First-principles data

With r²SCAN+D3(BJ), we obtain for Hf3SnSe2S6 in C2/m a density ρ of 5.908 g/cc, an avg. NN distance rNN of 2.565 Å, a length of lattice vector a of 12.69 Å, a unit-cell edge length b of 7.393 Å, a cell parameter along the c axis of 6.021 Å and an interaxial angle β in the conventional cell of 90.60 °.

With EAM (force field), we obtain for the (010) surface of Ta2WMo in Immm (6.9 Å film) a surface energy γ of 2.20 J/m².

With DFT-PBEsol, we obtain for Pb substituting for Li in Li2O in Fm-3m (1 in 16) a substitution energy of 6.70 eV.

Calculations on HfPtSi2 in Pmc21 with MACE-MPA-0 (machine-learned potential) (remark: doubtful: it relaxed to a cell whose proportions differ from the given one's by over 8%) yield a formation energy from the elements of -0.55 eV atom⁻¹.

Calculations on an Al2 C1 S1(11-20) slab in R-3m (t_film = 9.6 Å) with DFT-PBE yield a surface energy γ of 1.42 J/m².

Calculations on the (11-20) surface of InGaAlSb3 in P3m1 (4.5 Å film) with DFT-PBE yield an avg. NN distance rNN of 2.681 Å, a film thickness measured between the outermost atomic centers of 3.123 Å and a minimum distance between any two atoms of 2.645 Å.

With DFT (LDA), we obtain for the (001) surface of Ni2CuSn in Cmcm (8.6 Å film) a work function of 4.95 eV.

With DFT (LDA), we obtain for Na2LiSb in P63mc a V/N of 24.5 Å^3/atom.